When the (110) surface of Ta2Ru (I4/mmm) is calculated with DFT-PBEsol, the surface energy is 2.8 J/m².
When the (021) surface of La4SiO2 (Cmcm) is calculated with DFT-r2SCAN (remark: perhaps lowered by a distortion), the surface energy is 0.7 J/m².
When the (11-22) surface of LuFe4B (P6/mmm) is calculated with DFT-r2SCAN, the surface energy is 2.3 J/m².
When the (11-20) surface of Sc4V2O9 (P-3c1) is calculated with DFT-r2SCAN, the surface energy is 1.5 J/m².